## GaSb (F-43m) with C replacing 3.12% of the Sb atoms (5.5×10²⁰ cm⁻³), periodic array of neutral dopants, at the undoped r2SCAN+rVV10 lattice, no spin-orbit coupling
r²SCAN results
remark: the same calculation in HSE06 missed its lab check
optical effective mass of the holes: 0.331 m_e
unscreened plasma energy: 1.51 eV

## zinc-doped GaAlAs2 (P-4m2) with [Zn_Al] = 1.4×10²¹ cm⁻³ (12.5% of that sublattice), ordered alloy, periodic array of neutral dopants, at the undoped r2SCAN lattice, no spin-orbit coupling
TASK on r2SCAN geometries results
remark: the same calculation in HSE06 missed its lab check
optical effective mass of the holes: 0.499 m_e
unscreened plasma energy: 1.94 eV